hydroxylated bixbyite Y2O3(111) surface with a bridging OH density of 3.1 nm⁻², reaction O-H* + SiH3(NiPr2) → O-SiH3* + HNiPr2 (first ligand exchange), cell cross-section 1.94 nm² parallel to the surface by transition-state theory on r2SCAN+rVV10 (remark: this method missed its lab check on barriers; a higher saddle may lie on the way; the products lie above the transition state) -> log10 of the rate constant in s⁻¹ from the adsorbed state at 100 °C 0.6, log10 of the rate constant in s⁻¹ from the adsorbed state at 200 °C 3.1, log10 of the rate constant in s⁻¹ from the adsorbed state at 300 °C 4.7, log10 of the rate constant in s⁻¹ from the adsorbed state at 400 °C 5.9
tetragonal PbTiO3 (P4mm), vanadium (V, which isn't a vacancy) on Pb's site, with the pure elements as reservoirs by r2SCAN with HSE06 band edges (remark: not checked against measurements) -> defect formation energy at mid-gap -1.44 eV, favored charge state for the Fermi level at the gap center 1 e
amorphous indium gallium oxide with an atomic In:Ga ratio of 1:1, Ga atom (bonded to 4 O at 1.81 to 1.90 Å), quenched structure 5, no defects by r2SCAN with semicore states (remark: such values missed their lab check; a learned potential made the glass; the sign means little, as η is near 1) -> ⁷¹Ga quadrupolar coupling constant C_Q -14.6 MHz
bare Ga2O3(010) in its β phase, ordered monolayer of the alcohol C18H38O (R-OH → RO* + H*, R = octadecyl, H* on a surface anion), 4.37 × 10¹⁴ molecules/cm², 3 per cell by optB88-vdW on rev-vdW-DF2 geometries (remark: not checked against measurements; the uncoated surface has a lower, rebuilt form) -> energy change per molecule on reaction of the gas with the uncoated surface (negative if energy is released) -3.86 eV
protolytic elimination of HF from Ta(OH)F4 + H2O to form Ta(OH)2F3 in the gas phase by ωB97X-D3(BJ) -> distance between the newly bonded Ta and O atoms in the first product 1.89 Å, Mayer bond order (MBO) of the newly formed Ta–O bond in the first product 1.16, Hirshfeld atomic charge of tantalum in product 1 0.96 e, new H–F bond length in the second product 0.93 Å, H–F Mayer bond order in the second product (new bond) 0.97
H-terminated Ge(110) (one H per surface Ge atom), etch step (*Ge)(*GeH)GeI2 + HI(g) → (*Ge)GeI3 + *GeH2 (HI breaking the Ge-Ge chain bond; once the site has reacted with 1 HI), computational cell spanning 1.36 nm² in the surface plane by r2SCAN+rVV10 (remark: its k-points omit Γ, so the gap may be too wide; other bonds change too; the saddle covers only a later part of the step) -> theoretical Eg of the thin slab at the TS, surface states included 0.65 eV
GaN (P63mc) with F on 6.25% of the N sites (2.7×10²¹ cm⁻³), periodic array of neutral dopants, at the undoped r2SCAN lattice, site symmetry m, no spin-orbit coupling by LAK on r2SCAN geometries (remark: not checked against measurements; another form is close in energy, and other methods may prefer it) -> doping-induced shift of the lowest sublevel of the split valence band edge -0.158 eV, SW of the lowest VBM sublevel 37 %, ΔE on doping of the 2nd-lowest split VBM level -0.106 eV, second-lowest-sublevel spectral weight of the split valence band edge Ev 43 %
Hf(cyclo[CCHCHCHCH])Cp(NH) adsorbed on Hf/N-terminated HfN(100) by rev-vdW-DF2 -> shortest Hf-N distance (adsorbate Hf, surface N) 2.20 Å, minimum Hf-Hf bond length between adsorbate and surface 3.06 Å, shortest C-Hf distance (adsorbate C, surface Hf) 2.36 Å, shortest N-Hf distance (adsorbate N, surface Hf) 2.11 Å, maximum Hf–C bond distance in the adsorbate 2.55 Å, longest C-C bond length in the adsorbate 1.46 Å
reaction 5 MoI4(g) + 3 SiCl4(g) + 6 H2(g) -> Mo5Si3(s) + 10 I2(g) + 12 HCl(g), per formula unit of Mo5Si3 by optB88-vdW//rev-vdW-DF2 (remark: this method missed its lab check, putting depositions too far uphill) -> ΔE_rxn (electronic) 12.69 eV, Gibbs free energy of reaction at 200 °C and 1 bar partial pressure of each gas 7.86 eV, Gibbs free energy of reaction at 300 °C and 1 bar partial pressure of each gas 6.89 eV, Gibbs free energy of reaction at 400 °C and 1 bar partial pressure of each gas 5.94 eV
beta-ZrF4 (100), ligand transfer F* + BBr3 → Br* + BFBr2, which hands Br to a top Zr atom (originally bonded to 6 F), simulation cell with a 1.54 nm² cross-section parallel to the surface by r2SCAN+rVV10 -> product-state length of the new Br-Zr bond 2.47 Å
polar orthorhombic (Pca21) ZrO2 with Ho on 18.8% of the cation sites and compensating vacancies on 4.69% of the O sites, no applied stress, random alloy modelled by one Zr26Ho6O61 SQS, single-domain, axis convention: 1 the longest axis, 3 parallel to P on the fluorite-referenced branch by r2SCAN+rVV10 (remark: not checked against measurements; the polar phase is strongly distorted; a more distorted form of the stress-free polar phase is lower) -> elastic constant C44 64 GPa, elastic constant C55 55 GPa, elastic constant C66 74 GPa
clean In0.5Ga0.5As(110), etch step *GaBr2 + Br2(g) → *GaBr2-Br + Br (on 1 As), where Br is shared with In (Br2 splitting its Br-Br bond; once the site has reacted with 2 Br2), simulation cell with a 1.46 nm² cross-section parallel to the surface by rev-vdW-DF2//r2SCAN+rVV10 (remark: not checked against measurements; the alloy is an ordered stand-in; the reference surface relaxed to a lower form) -> adsorption energy of the unreacted molecule (negative = exothermic) -0.37 eV, reaction energy ΔEr from the isolated reactants to the product -2.11 eV
wurtzite GaN (P63mc), S on N's site next to a vacancy of N, in its lowest form at each charge by HSE06 (remark: not checked against measurements) -> formation energy relative to the unstrained crystal at -1.5% hydrostatic volume strain, defect charge 0 206 meV, formation energy relative to the unstrained crystal at +1.5% hydrostatic volume strain, defect charge 0 -211 meV, change in defect formation energy at -2% biaxial strain in the (001) plane for charge state 0 184 meV, change in defect formation energy at +2% biaxial strain in the (001) plane for charge state 0 -334 meV, formation energy at -1% strain under [100] uniaxial stress relative to the unstrained crystal, charge state 0, energetically most favourable orientation -53 meV, formation energy at +1% strain under [100] uniaxial stress relative to the unstrained crystal, charge state 0, energetically most favourable orientation -98 meV
aqueous-phase oxidation of Ga(OH)2(H2O)-SbH2 (a model cluster for GaSb) with H2O2 at the Ga-Sb bond, 1 M etchant, +3 explicit H2O, multi-step oxidation by ωB97M-V/SMD//B3LYP-D4 (remark: this method missed its lab check; includes the metal's uptake of water; the metal may hold too few waters) -> electronic energy of the first transition state relative to the separated reactants (Ga-O forms, Ga-O breaks and 3 H transfers) -8.3 kJ/mol
H-decorated P_Si near the interface of SiO2 on Si(001), interface model 3, 7.7 Å from interface 1 on the Si side by TASK (remark: one site in one model; one charge is only metastable; the passivant doesn't stay bonded at the defect; the same calculation in HSE06 missed its lab check) -> energy of the +1/0 charge transition level above the valence-band maximum of silicon -0.02 eV
(-111) surface of monoclinic HfO2, hydroxylated with 2.3 terminal and 2.3 bridging OH plus 2.3 H2O per nm², reaction O-H* + AlCl3 → O-AlCl2* + HCl (first ligand exchange), calculated in a cell of 1.31 square nanometers by r2SCAN+rVV10 (remark: includes a rearrangement of the surface; other bonds change too) -> ZPE(adsorbed pre-reaction complex) − ZPE(separated reactants) 0.06 eV
MgO, point defect Pd_Mg, net magnetization 1 μB (q = +1), 2 μB (q = 0) by DD-r2SCAN (remark: such values missed their lab check) -> Franck–Condon shift dFC in charge state +1, from the geometry of charge state 0 1.50 eV, Huang–Rhys factor on the q = +1 potential energy surface, starting from the q = 0 structure 21, effective phonon energy at charge +1, +1/0 configuration coordinate 68 meV, Franck–Condon shift dFC in charge state 0, from the geometry of charge state +1 1.70 eV, Huang–Rhys factor on the q = 0 potential energy surface, starting from the q = +1 structure 23, effective phonon energy at charge 0, +1/0 configuration coordinate 69 meV
Pca2₁ HfO2 with Mg on 6.25% and Mo on 6.25% of the cation sites, fully relaxed Hf28Mg2Mo2O64 supercell, one special quasi-random structure by r2SCAN+rVV10 -> V/N_cation 32.84 Å3, avg. polar displacement of anions vs. ideal fluorite lattice sites 0.276 Å
clean TiN(100), surface Ti atom (bonded to H and 5 N, and to Si of the adsorbate; 0.1 Å below the adsorbate-free surface's top heavy atom) beside intact adsorbed SiH3, surface concentration Γ = 0.86 nm⁻² by r2SCAN on r2SCAN+rVV10 geometries -> Q_Bader of Ti (ground state) 1.83 e, Ti Bader charge (core-hole state, incl. hole charge) 1.46 e
bare buckled-dimer Si(100)-p(2×2) surface, band of the bend of CH bonded to two C and Hf (mixed with the C-C stretch of CH bonded to two C and Hf; the 4th highest in wavenumber of 6 such; 2 modes per cell) at the reacting site after the step HfCp(NMe2)3 → Hf(C5H5)(NMe2)2* + NMe2*, cell covering 1.2 square nanometres by r2SCAN+rVV10 (remark: not checked against measurements; the product may have lower forms) -> infrared intensity per cell for polarization perpendicular to the surface 4.1 km/mol
a-InGaZnO (In:Ga:Zn = 2:3:1), O atom (neighbours Ga at 1.92 Å (which has 4 O), Ga at 1.93 Å (4 O), Zn at 2.22 Å (4 O), Zn at 2.25 Å (4 O); 1.72 Å from the defect) at an O vacancy (charge +2; the missing O was bonded to 2 Ga and 1 Zn; nearest metals Ga at 2.0 Å, Zn at 2.1 Å, Zn at 2.7 Å, Ga at 3.2 Å and Ga at 3.2 Å), 1 eV line broadening, absolute energy scale set by the measured peak of ZnO by r2SCAN with a full core hole (remark: such values missed their lab check; a learned potential made the glass; includes a lasting rearrangement of the glass) -> O K-edge onset energy (σ = 0.25 Mb) 532.54 eV, centre of gravity of the oxygen K-edge X-ray absorption spectrum over 528–548 eV 538.17 eV, 1st peak energy in O K-XANES (of 2 peaks) 533.9 eV, hν at the 2nd of 2 O K-edge absorption maxima 536.6 eV
an antiparallel bilayer of MgCl2 on PtSe2 sliding from AbC AcB to AbC BaC stacking, sites lettered from the bottom, anions in capitals, strained to a common lattice by rev-vdW-DF2 (remark: not checked against measurements; sensitive to the choice of valence shells) -> interlayer binding energy per unit area for the AbC BaC stacking 13.60 meV/Å², interlayer sliding energy barrier Eb from AbC BaC stacking order 12.25 meV per unit cell, areal sliding energy barrier out of AbC BaC stacking 1.042 meV/Å², interlayer sliding energy barrier Eb from AbC AcB stacking order 10.61 meV per unit cell, peak interlayer shear stress out of AbC BaC stacking 238 MPa
HCO/Rh(211) (methylcyclopentadienyl precoverage 1.7 nm⁻²), 1.78 nm² of surface per periodic cell by r2SCAN+rVV10//rev-vdW-DF2 (remark: the same calculation in rev-vdW-DF2 missed its lab check on clean surfaces; the layer rearranges into a lower form than its reference; the slab's lower magnetic state isn't used; the clean surface's cell may differ in width) -> adsorption energy penalty vs. the clean surface (positive = weaker binding) 0.12 eV
tin-doped α-Ga2O3 (R-3c), 3.12% Ga-site substitution, 1.3×10²¹ cm⁻³, regularly spaced neutral dopants, constrained to the pristine r2SCAN cell, no SO coupling by HSE06 on r2SCAN geometries (remark: this method missed its lab check) -> theoretical electron-induced band gap change in the pristine host (jellium model, equal carrier density) -0.138 eV, conductivity effective mass of the undoped host with an equal electron concentration in jellium 0.411 m₀, bare free-carrier plasmon energy of the impurity-free host with the same number of added electrons in jellium 2.08 eV
non-crystalline InGaZnO4, reaction Ga-O + NH3 → Ga-NH2 + H-O of one molecule with one Ga-O bond, transition state, 1.84 Å bond chosen as representative, attacked GaO_4 site, leaving O bound to 2 Ga and 1 Zn at 111° and 113° to the reacting bond by r2SCAN+rVV10 (remark: a learned potential made the glass; other bonds change too; the attacked bond doesn't fully break) -> q_Bader(attacked Ga) 1.89 e, Bader charge of the leaving oxygen -1.31 e, net Bader charge on the reacting molecule's N -1.40 e, Bader charge of the transferred hydrogen 0.60 e
polar Pca2_1 Hf0.5Zr0.5O2(001) slab between the Ti faces of two TiN(111) electrodes shorted together, 8 cation planes thick, ordered alloy, rock-salt TiN strained to fit the film, abrupt single-domain model, polarization counted from cubic fluorite, polarized from bottom to top, with one O vacancy between cation planes 2 and 3 from the bottom, on a site that is fourfold in the bulk, one per 79 Å², neutral cell, planes counted from the interface that the polarization points away from by r2SCAN+rVV10 (remark: not checked against measurements; the film became distorted at an interface) -> mean net Bader charge on the cations of cation layer 1 2.19 e, mean net Bader charge on the cations of cation layer 2 2.54 e, mean net Bader charge on the cations of cation layer 3 2.58 e, mean net Bader charge on the cations of cation layer 4 2.67 e, mean net Bader charge on the cations of cation layer 5 2.67 e, mean net Bader charge on the cations of cation layer 6 2.63 e
monoclinic (P21/c) Hf0.5Zr0.5O2 with Gd on 12.5% of the cation sites, Si on 6.25% of the cation sites and compensating vacancies on 3.12% of the O sites, stress-free, one quasi-random Hf13Zr13Gd4Si2O62 cell by HSE06 (remark: not checked against measurements; 4f levels left out) -> theoretical energy band gap (counting any defect levels) 5.2 eV
tetragonal O3SrTi, point defect W_Ti, net magnetization 0 μB (q = +2), 1 μB (q = +1) by HISS (remark: depends on the cell's size; may include a distortion of the host itself) -> generalized coordinate change ΔQ, charge states +2/+1 1.49 amu^½ Å, largest shift in atomic position between the relaxed +2 and +1 charge states 0.08 Å
N_O with added H near the a-Al2O3/a-InGaZn4O7 interface, 2.2 Å deep in a-InGaZn4O7, measured from interface 1 by HSE06 (remark: one site in one model; a metastable level; the glass itself may hold the carrier; the passivant doesn't stay bonded at the defect; includes a wider rearrangement of the stack; an unsure charge correction; its depth differs with its charge; this method missed its lab check) -> +5/+4 CTL referenced to the VBM of amorphous InGaZn4O7 1.88 eV
hexagonal Re (P63/mmc), freestanding 0.48-nm-diameter nanowire oriented along the [10-10] direction, 6 atoms per period by r2SCAN (remark: magnetic here, unlike the bulk, perhaps spuriously; functionals differ widely on its moments; another spin state competes; another spin state is nearly tied, and may conduct very differently) -> N(EF) 0.448 states/(eV atom)
non-crystalline Nb2O5, reaction Nb-O + HF → Nb-F + H-O of one molecule with one Nb-O bond, attack at the Nb of one NbO6 unit, 2 Å bond taken as typical, leaving O shared by 2 Nb with a bridging angle of 163° by PBE0-D3(BJ) on r2SCAN+rVV10 geometries (remark: a learned potential made the glass; the attacked bond doesn't fully break) -> theoretical electronic gap of the cell at k = 0 in the transition state (TS) 4.88 eV, theoretical Γ-point band gap of the product supercell 4.94 eV
C on Ga's site with added H near the interface of Al2O3 on GaN(0001), 1.3 Å into the GaN from interface 1, the Ga face, (0001), of GaN against Al2O3 by HISS (remark: one site in one model; a metastable level in HSE06; the passivant doesn't stay bonded at the defect; its depth differs with its charge; the same calculation in HSE06 missed its lab check) -> energy of the +2/+1 transition level relative to the valence-band edge of GaN 2.72 eV